Computed values

When cubic NaSrZrSbO6 [F-43m] is calculated with HSE06 hybrid DFT, the calculated band gap is 5.44 eV.